DFT results

According to r²SCAN, a Mg-on-Ga substitution complexed with a Sn-on-Ga substitution in wurtzite gallium nitride (charge 0, atom: Mg with 4 N at 2.01 to 2.06 Å, part of the defect) has a net Bader charge on Mg in the ground state of 1.62 e. According to r²SCAN with semicore states, an O atom (bonded to 2 In, 1 Ga and 1 Zn at 1.87 to 2.49 Å) in amorphous mixed oxide of indium, gallium and zinc in the atomic proportions 2:1:3 (non-defective cell, melt-quench realization 6) (remark: such values missed their lab check; a learned potential made the glass) has a ¹⁷O C_Q of 4.04 MHz. According to PW6B95-D3(BJ)//ωB97X-D3(BJ), the gas-phase proton-transfer reaction Hf(OH)Cl3 + H2O → Hf(OH)2Cl2 + HCl (remark: the same calculation in ωB97M-V missed its lab check on transition metals' reaction enthalpies) has an enthalpy of reaction at 298 K of 21.8 kJ mol⁻¹. According to r²SCAN+rVV10, an MFM capacitor at V = 0 (film: Pca21 HfO2 (001), both electrodes: Ir (110)) (8 cation planes thick, fcc Ir strained to fit the film, abrupt single-domain model, polarization counted from cubic fluorite, polarized from bottom to top, with one O moved from the film's outermost layer into the electrode at the bottom interface, one per 79 Å², neutral cell, planes counted from the interface that the polarization points away from) (remark: not checked against measurements) has a defect-induced band-edge shift in cation plane 7 (referenced to E_F) of -0.01 eV and a defect-induced band-edge shift in cation plane 8 (referenced to E_F) of 0.01 eV. According to r²SCAN+rVV10, layered hexagonal (held flat) Zn0.67Mg0.33O with La on 4.17% of the cation sites and compensating vacancies on 2.08% of the cation sites (stress-free, one quasi-random Zn29Mg16La2O48 cell) has an effective coordination number of oxygen of 4.4 and an average bond length of O of 2.039 Å. According to r²SCAN+rVV10, a surface Ti atom (bonded to 9 Ti, and to N and C of the adsorbate; 0.3 Å above the adsorbate-free surface's top heavy atom) beside reacted SiMe3(NMe2) (split into C5H14NSi (on Ti) and H (on Ti)) on pristine Ti(0001) (coverage = 0.84/nm2) (remark: other products may be lower) has a shortest Ti–Ti bond of 2.86 Å, a maximum bond distance r_max(Ti–Ti) of 3.01 Å, a Ti(surface)-N(adsorbate) bond distance of 2.17 Å and a Ti(surface)-C(adsorbate) bond distance of 2.33 Å. At the HSE06-D3(BJ)//r²SCAN+rVV10 level, the reaction SiH3* → SiH2* + H* (further dissociation; following SiH3(NiPr2) → SiH3* + NiPr2*; the grafted Si is bonded to one O of the surface) on (101)-oriented anatase TiO2 with a clean surface (cell cross-section 1.16 nm² parallel to the surface) (remark: not checked against measurements) shows an E_a of 0.95 eV and an activation energy of the reverse reaction of 0.02 eV. At the HSE06 on r²SCAN+rVV10 geometries level, a CuBiP2Se6 monolayer with the CuInP2S6 prototype structure (coherent reversal path at constant lattice) (remark: not checked against measurements; not at this method's own saddle) shows a ferroelectric switching barrier of 75.44 meV per 10-atom cell.